Calculated properties

the gas-phase dissociation IMe → C5H7N2 (SMILES [CH2]n1[c-][n+](C)cc1) + H, parent molecule: 1,3-dimethylimidazol-2-ylidene by B2GP-PLYP-D3(BJ)//ωB97X-D3(BJ) (remark: not checked against measurements) → bond dissociation energy D_0 3.97 eV
hydrogen-terminated Si(110) surface, reaction Si2H6(g) + H* → SiH3* + SiH4(g) (exchange with a surface group; the molecule's Si atom gives one of its own H atoms to the leaving group, and takes the surface's) at a surface Si atom, 1.25 nm² surface cell by r2SCAN+rVV10 → Si-Si bond length of the newly formed bond in the product 2.36 Å, length of the newly formed Si-H bond in the product 1.48 Å